Computed values

We ran rev-vdW-DF2 on the reaction CNC(CH3)NC* → CNC(CH2)NC* + H* on Co(0001) (remark: not checked against measurements) and found that its energy change of the surface reaction, each species adsorbed on its own is 0.61 eV.
We ran ωB97M-V//r2SCAN+rVV10 on the reaction N-H* + GeH4 → N-GeH3* + H2 on amorphous Si3N4 with 4.3 NH2 and 4.3 NH per nm² (1.16 nm² cell) (remark: not checked against measurements; its edge-sharing tetrahedra may be unusually reactive; one patch of a glass that a learned potential made; the slab has a lower form) and found that its E(adsorbed products) − E(separated reactants) is -0.13 eV, its reaction energy between isolated reactants and isolated products is 0.00 eV and its desorption energy of the gaseous by-product is 0.13 eV.
When RuO(OH)* → RuO* + OH* on Ru(10-11) is calculated with optB88-vdW//rev-vdW-DF2 (remark: this method puts whole depositions too far uphill), the energy change of the surface reaction, each species adsorbed on its own is 0.18 eV.
When the surface step SiBr* + H* → HBr* + Si* over Si-terminated MoSi2(112) (tetragonal phase) is calculated with optB88-vdW//rev-vdW-DF2 (remark: not checked against measurements; the surface itself rearranges), the energy change of the surface reaction, each species adsorbed on its own is 1.23 eV.
We ran ωB97M-V//r2SCAN+rVV10 on the reaction Mo(PhEt)(PhEt·H)* + H2 → MoH(PhEt)(PhEt·H)* + H* (with that H on an atom that held the fragment) on amorphous SiO2 with 4.1 OH per nm², carrying the product of O-H* + Mo(PhEt)2 → O-Mo(PhEt)(PhEt·H)* (surface cell area 1.45 nm²) (remark: not checked against measurements; a product has no bond to the surface, and might desorb; a structure isn't fully relaxed; one patch of a glass that a learned potential made; other bonds change too; the precursor's own reaction is doubtful; the slab has a lower form) and found that its E(adsorbed products) − E(separated reactants) is -0.09 eV.
When the reaction Ir(cod)(Cp)* + O* → Ir(Cp)* + cyclo[CH(O)CH2CH2CHCHCH2CH2CH]* on Ir(211) (cod: 1,5-cyclooctadiene) is calculated with optB88-vdW//rev-vdW-DF2 (remark: this method puts whole depositions too far uphill), the energy change of the surface reaction, each species adsorbed on its own is -2.42 eV.
When the H-transfer step from adsorbed CH3CNHCH2 to the Rh(111) surface, CH3CNHCH2* → CH3CNHCH* + H* is calculated with r2SCAN+rVV10//rev-vdW-DF2 (remark: not checked against measurements; the slab's lower magnetic state isn't used), the energy change of the surface reaction, each species adsorbed on its own is -0.27 eV.
When the reaction Cl* + SiH3* → SiH3Cl (ligand's removal by a reducing agent's fragment; following SiH3Cl → SiH3* + Cl*; the grafted Si is bonded to three Mo of the surface) on pristine Mo(110) surface (1.12 nm² supercell) is calculated with r2SCAN+rVV10 (remark: not checked against measurements), the net reaction energy to the desorbed, separated products is 3.93 eV.
We ran RPBE//rev-vdW-DF2 on CF3C(O)2CHC(O)CF(O)O* → CF3C(O)2CHCO* + OCFO* on Cu(111) (remark: not checked against measurements) and found that its energy change of the surface reaction, each species adsorbed on its own is -1.85 eV.
We ran optB88-vdW//rev-vdW-DF2 on *CH2CH → *CH2C + *H on CoSi2(111) (Si-terminated) (remark: not checked against measurements) and found that its energy change of the surface reaction, each species adsorbed on its own is 0.66 eV.
We ran r2SCAN+rVV10 on the reaction Si-C + H2 → Si-H + H-C of one molecule with one Si-C bond in Si36N22C28H54 model of a-SiCN:H at 39 at% H (scissile bond of 1.92 Å chosen to give a low-energy transition structure, attacked Si center bearing 2 N and 2 C, departing C bearing 1 H and 3 Si, angled 93°, 102° and 146° from that bond) (remark: this method missed its lab check on reaction energies; the glass is a bond-switching model) and found that its net reaction energy E_rxn (reference: molecule in vacuum and empty glass matrix, negative values favorable) is -0.33 eV.
When *CO2 → *CO + *O on NbSi2(10-12) (Si-terminated) is calculated with RPBE//rev-vdW-DF2 (remark: not checked against measurements; the surface itself rearranges), the energy change of the surface reaction, each species adsorbed on its own is -1.53 eV.